Calculated properties

AM05 predicts that the (10-10) surface of VMoP2 (P-3m1) (8.1 Å film) has a density of states within about 0.2 eV of the Fermi level of 0.737 states/eV per atom. vdW-DF3-opt2 predicts that a neutral Cu interstitial in BaSrGa4O8 (P-31m) (42-atom cell, from the pure elements) (remark: doubtful: it includes the strain energy of another functional's geometry) has a formation energy of 3.32 eV.